Calculated properties

1. clean Mo(110) surface, reaction InCp → In* + C5H5* (InCp = (cyclopentadienyl)indium) at a full inhibitor layer of butanethiol (bound by BuSH → C4H9S* + ½ H2; 5.9 per nm²), at a gas pressure of 10 Pa, in a 1.54 nm² simulation cell: transition-state theory on rev-vdW-DF2//r²SCAN+rVV10 (remark: not checked against measurements; a higher saddle may lie on the way; from a constrained structure, not a true saddle; other bonds change too; the inhibitors move aside, over an unknown barrier; the top may be a constrained point on the way into the layer; with estimated vibrations) log10 of the rate constant of the reaction from the adsorbed state in s⁻¹ (250 °C) -11.2
2. Si-H-terminated α-cristobalite SiO₂(101) (4.9 groups/nm²), reaction Si-H* + RuO4 → Si-(RuO4·H)*, supercell area of 1.63 nm²: rev-vdW-DF2//r²SCAN+rVV10 (remark: r2SCAN+rVV10 missed its lab check on barriers; a lower, reacted state exists) activation barrier (from the adsorbed state) 0.39 eV
3. Ru(0001) with a (2×2) overlayer of 0.25 ML O in hcp hollow sites, reaction [C4H9S]* + MoO2Cl2 → Cl* + [C4H9S]MoO2Cl at a full inhibitor layer of butanethiol (bound by BuSH → C4H9S* + ½ H2; 5.7 per nm²), less one molecule per cell,, at a gas pressure of 10 Pa, in a 1.76 nm² simulation cell: transition-state theory on rev-vdW-DF2//r²SCAN+rVV10 (remark: not checked against measurements; from a constrained structure, not a true saddle; the reference layer relaxed to a lower form; the top may be a constrained point on the way into the layer; with estimated vibrations) log10 of the net rate per site in s⁻¹, ignoring competing reactions (250 °C) -5.3, log10 of the net rate per site in s⁻¹, ignoring competing reactions (400 °C) -3.0, log10 of the net rate per site in s⁻¹, ignoring competing reactions (550 °C) -2.0
4. amorphous Si₂N₂O (1.7 NH₂/nm², 3.4 OH/nm², 3.4 NH/nm²), bis(ethylcyclopentadienyl)ruthenium adsorbed on a full inhibitor layer of (dimethylamino)trimethylsilane (bound by SiMe3(NMe2) + H* → SiC3H9* + C2H7N; 2.5 per nm²), supercell area of 1.18 nm²: transition-state theory on HSE06-D3(BJ)//r²SCAN+rVV10 (remark: not checked against measurements; one patch of a glass that a learned potential made; the slab has a lower form; with estimated vibrations) Arrhenius activation energy of molecular desorption (250 °C) 0.59 eV, log10 of the rate constant of molecular desorption in s⁻¹ (150 °C) 11.1, log10 of the rate constant of molecular desorption in s⁻¹ (250 °C) 12.5